{"formula": "Co8Ge", "sg": "I4/mmm", "case": "start: PBEsol", "xc": "G0W0@PBEsol", "lifetime of electrons at 2 eV by G0W0 from PBEsol [fs]": 2.72, "inelastic mean free path of electrons at 2 eV by G0W0 from PBEsol [nm]": 1.8, "lifetime of holes at 2 eV by G0W0 from PBEsol [fs]": 2.1, "inelastic mean free path of holes at 2 eV by G0W0 from PBEsol [nm]": 0.3, "inelastic mean free path of electrons at 5 eV by G0W0 from PBEsol [nm]": 1.0, "ratio of majority to minority electrons' paths at 2 eV by G0W0 from PBEsol": 8.1}